First-principles data

PET-OMat-S (machine-learned potential) predicts that selenium-site tellurium (5-fold site) in triclinic BaBiSe3 (space group P-1, No. 2) (1/18 substitution) has a substitution energy of 0.5 eV.
DFT-PBEsol predicts that indium-site mercury in tetragonal SrMg2PtIn (space group I4mm, No. 107) (1/5 substitution) has a substitution energy of -0.3 eV.
DFT-HSE06 gives Mo substituting for Ti in TiIrRhIn (space group I-4m2) (1 in 8) a substitution energy of 2.8 eV.
PBEsol+D3 gives strontium-site potassium in monoclinic SrZnF4 (space group C2/c, No. 15) (1/4 substitution) (remark: doubtful: it includes the strain energy of another functional's geometry) a substitution energy of 6.8 eV.
PET-MAD-S 1.6 (machine-learned potential) predicts that Si substituting for Al (site 1 of 2) in HfZrPd2Cu2Al2 (space group P-4m2) (1 in 8) has a substitution energy of 0.5 eV.
r²SCAN+rVV10 gives manganese-site silicon in L12 MnPt3 (space group Pm-3m, No. 221) (1/8 substitution) a substitution energy of 0.9 eV.
DFT-HSE06 gives silicon-site arsenic (site 4 of 4) in monoclinic Co5Ni3Si4 (space group Pm, No. 6) (1/8 substitution) a substitution energy of 0.9 eV.
BEEF-vdW gives Se substituting for N in Ti2AlN (space group P63/mmc) (1 in 8) (remark: doubtful: it includes the strain energy of another functional's geometry) a substitution energy of 4.7 eV.
DFT-r2SCAN predicts that oxygen-site hydrogen in delafossite CuAlO2 (space group R-3m, No. 166) (1/14 substitution) has a substitution energy of 6.3 eV.
DFT-r2SCAN gives selenium-site phosphorus (site 2 of 3) in trigonal HgZn5Se3Te3 (space group P3m1, No. 156) (1/12 substitution) a substitution energy of 1.9 eV.
TM gives sulfur-site arsenic (next to 1 Re and 2 W) in a sheet of TaWReS6 (1/30 substitution) (remark: doubtful: it includes the strain energy of another functional's geometry) a substitution energy of 2.0 eV.
MACE-MPA-0 (machine-learned potential) gives nitrogen-site selenium in hexagonal Hf4ZnN2S (space group P-6m2, No. 187) (1/8 substitution) a substitution energy of 3.4 eV.
PET-OMat-S (machine-learned potential) predicts that germanium-site arsenic in hexagonal Hf3Zr2Ge3 (space group P63/mcm, No. 193) (1/12 substitution) has a substitution energy of -0.5 eV.
DFT-PBEsol gives Si substituting for In (13-fold site) in In8GaSn6 (space group R-3) (1 in 16) a substitution energy of 0.7 eV.
DFT-HSE06 predicts that cobalt-site ruthenium in rhombohedral Hf2MnCo3 (space group R-3m, No. 166) (1/12 substitution) (remark: doubtful: it includes the strain energy of another functional's geometry) has a substitution energy of -0.8 eV.
DFT-PBEsol gives platinum-site palladium (site 1 of 5) in tetragonal Pt12InSn3 (space group P4/mmm, No. 123) (1/24 substitution) a substitution energy of -0.1 eV.